| Crystal | System | Functional | Remark | Result |
|---|---|---|---|---|
| a-SiO2 (4.1 OH/nm²) | etch step (*O)SiF3 + SF4(g) → *OSF3 + SiF4(g) (SF4 breaking the last Si-O back bond; once the site has reacted with 2 HF), initial d(Si-F) = 1.56, 1.57, 1.57 Å and d(Si-O) = 1.60 Å at the reacting Si, 1.60 Å bond broken, cell area 1.45 nm² | HSE06-D3(BJ)//r2SCAN+rVV10 with a ωB97M-V cluster correction | not checked against measurements; a better way to the gas may need less; one patch of a glass that a learned potential made; one site of one small amorphous model; the surface is metastable, as it has a lower form | desorption energy of the gaseous product 0.41 eV |
| otherwise unpassivated Ge(001)-(2×1) | reaction GeH2* → Ge* + H2(g) (elimination from an adsorbed fragment; the group's H leaves with one of its own H atoms) bridging neighbouring atoms of two dimers in one row (Ge and Ge), 2.56 nm² supercell | RPBE//r2SCAN+rVV10 | not checked against measurements; includes a rearrangement after desorption; other bonds change too; the surface rearranged as it relaxed | desorption energy of the gaseous product -0.75 eV |
| Si0.5Ge0.5(100)-(2×1), with one H on each dimer atom | etch step (*Si)2GeF2 + HF(g) + H2O(g) → (*Si)GeF3 + *SiH + H2O(g) (HF breaking the Ge-Si back bond, with H2O as the proton's relay; once the site has reacted with 1 HF), at a site where one Ge atom starts bonded to F at 1.74, F at 1.76, Si at 2.39, Si at 2.39 Å, 1.22 nm² cell | ωB97M-V//r2SCAN+rVV10 with a CCSD(T) cluster correction | not checked against measurements; a better way to the gas may need less; one random arrangement of the alloy | desorption energy of the gaseous product 0.39 eV |
| bare tetragonal SrTiO3(001), SrO-ended | etch step *OH + *OH → *O + H2O(g) (H2O forming from OH and a neighbouring OH; once the site has reacted with 2 HCl), 1.21 nm² cell | RPBE//r2SCAN+rVV10 | not checked against measurements; the product is barely a minimum | desorption energy of the gaseous product 0.62 eV |
| clean monoclinic HfO2(001) surface | etch step *OH + *OH → *O + H2O(g) (H2O forming from OH and a neighbouring OH; once the site has reacted with 2 HBr), 1.06 nm² supercell | ωB97M-V//r2SCAN+rVV10 | not checked against measurements; the product is barely a minimum; the surface is metastable, as it has a lower form | desorption energy of the gaseous product 0.44 eV |
| (0001)-oriented α-Al2O3 with a hydroxylated surface, 15.3 bridge-bonded OH per nm² | reaction O-H* + O-Co(C5H5)* → (O)2Co* + CpH (later ligand exchange; following O-H* + CoCp2 → O-Co(C5H5)* + CpH; the grafted Co is bonded to one O and two OH of the surface), 1.37 nm² supercell | HSE06-D3(BJ)//r2SCAN+rVV10 | not checked against measurements; the reference surface isn't in its lowest form; the surface rearranged as it relaxed | desorption energy of the gaseous product 1.37 eV |
| Mo(110) bearing 8.0 terrace F per nm² | etch step *MoF4 + *F → MoF5(g) (the Mo is an adatom, and takes F from the terrace), 1.12 nm² supercell | r2SCAN+rVV10 | not checked against measurements; the open-shell product is less sure; the product is barely a minimum | desorption energy of the gaseous product 3.93 eV |
| (111) surface of silicon with one H atop every top-layer Si atom | etch step (*Si)GeCl3 + Cl(g) → *Si• + GeCl4(g) (Cl• breaking the last Ge-Si back bond, from the Ge side), 1.15 nm² supercell | rev-vdW-DF2//r2SCAN+rVV10 | not checked against measurements; its electronic state is in doubt | desorption energy of the gaseous product 0.35 eV |
| AlOF in amorphous form | ligand transfer F* + Hacac → acac* + HF, which hands acac to a top Al atom (originally bonded to 4 F and 2 O), 1.39 nm² supercell | r2SCAN+rVV10 | not checked against measurements; includes a rearrangement after desorption; one site of one small amorphous model; other bonds change too; the product has a lower form; the starting site has a lower form | desorption energy of the gaseous product -0.33 eV |
| (110) surface of NiAl with 6.5 terrace Cl per nm² | etch step *AlCl2 + *Cl → AlCl3(g) (the Al is an adatom, and takes Cl from the terrace), 0.92 nm² supercell | rev-vdW-DF2//r2SCAN+rVV10 | not checked against measurements | desorption energy of the gaseous product 1.55 eV; desorption energy of the gaseous product (from its lowest adsorbed form found) 1.99 eV |
| (0001) surface of β-Si3N4 covered by 6.0 NH2 and 6.0 NH per nm² | reaction N-H* + Sn(NMe2)4 → N-Sn(NMe2)3* + HNMe2 (first ligand exchange), 1.50 nm² supercell | ωB97M-V//r2SCAN+rVV10 | not checked against measurements; includes a rearrangement after desorption | desorption energy of the gaseous product -0.33 eV |
| W(110) bearing 3.5 terrace Br per nm² | etch step *WBr + *Br → WBr2(g) (the W is an adatom, and takes Br from the terrace), 1.13 nm² supercell | RPBE//r2SCAN+rVV10 | not checked against measurements; the open-shell product is less sure | desorption energy of the gaseous product 5.50 eV |